Computed values

We ran DFT-HSE06 on Au3BiS4 (space group I-42m) and found that its frequency of the lowest Γ-point optical mode (negative values denote imaginary frequencies) is 20.02 1/cm.
We ran PBEsol+DMFT on CrV2ScN (space group P4/mmm) and found that its long-time d-shell moment in the paramagnet (maximum over sites) is 0.581 μB, its largest unscreened (instantaneous) d-shell local moment is 2.184 μB and its quasi-particle mass in units of the bare band mass is 1.389.
We ran DFT-r2SCAN on NaMg2AlS4 (space group I-42m) and found that its unit-cell edge length a is 5.980 Å, its c-axis length is 10.15 Å, its D_calc is 2.076 g/cm^3, its average distance from each atom to its closest neighbor is 2.364 Å, its distance from magnesium to the closest atom in its first coordination shell is 2.467 Å and its distance from Mg to its farthest first-shell neighbor is 2.467 Å.
When InGa5P3Sb3 (space group P3m1) ((11-20) plane strained biaxially by -3%, remaining dimensions unchanged) is calculated with DFT-HSE06, the computed min. direct gap is 0.261 eV.
We ran DFT-r2SCAN on RbCdClBr2 (space group P21/m) ((001) plane strained biaxially by +1.5%) and found that its computed band-gap energy is 3.64 eV.
When VMo2N3 (space group R32) is calculated with PET-OMAD-S (machine-learned potential), the K0 is 329 GPa.
When Co2GaGe (space group Fm-3m) ((001) plane strained biaxially by +3%) is calculated with HSEsol, the net spin moment is 0.45 μ_B/atom.
We ran AM05 on Ti2MoPd (space group P4/mmm) and found that its mean density of states in a window of roughly ±0.2 eV centred on EF is 0.700 states/eV per atom and its average vF is 3.277 10⁵ m/s.
When Ru3Al5 (space group Amm2) is calculated with MACE-MPA-0 (machine-learned potential), the VRH shear modulus G is 71.31 GPa, the Hill-averaged Young's modulus is 185.2 GPa, the isotropic Poisson ratio (VRH) is 0.298, the vL (polycrystal) is 6.269 km/s, the transverse wave speed cT in a polycrystalline solid is 3.361 km/s and the θD from elastic constants is 459.2 K.
We ran DFT-PBEsol on CuAlGaS3Br (space group Cm) ([001], [010] shear strain component = +4.5%) and found that its E(ε) − E(0) is 3.608 meV/atom and its shearing stress (τ) is 1.218 GPa.
When LaPt4Al3 (space group R-3m) ((11-20) plane strained biaxially by +2.25%) is calculated with optB88-vdW, the mean density of states in a window of roughly ±0.2 eV centred on EF is 0.275 states/eV per atom.
We ran DFT-PBEsol on Y3Fe2Hg (space group P4/mmm) (remark: not the ground state) and found that its formation enthalpy is -0.06 eV atom⁻¹.
When CdZn7S7Se (space group P3m1) is calculated with DFT-PBEsol, the formation enthalpy is -0.77 eV atom⁻¹.
We ran DFT-r2SCAN on NbO (space group Pm-3m) (-0.5% uniaxial strain along [111]) and found that its mean density of states in a window of roughly ±0.2 eV centred on EF is 0.333 states/eV per atom, its E(ε) − E(0) is 0.309 meV/atom and its axial stress under uniaxial loading (tensile positive) is -1.580 GPa.
We ran DFT-r2SCAN on Ti4RuAlC2 (space group P-6m2) (lattice fixed to that of Zr4RuAlC2) and found that its average distance from each atom to its closest neighbor is 2.418 Å and its mean Ti-site bond distance (CN = 3) is 2.231 Å.
When CeFeGe3 (space group I4mm) is calculated with DFT-PBEsol (remark: without LO-TO splitting), the ω_max(Γ) is 333 1/cm.